Simulation summary

In2Ga2SSe3 in P3m1, neutral interstitial sulfur, 48-atom supercell, referenced to the pure elements | rVV10 | formation energy E_f 1.04 eV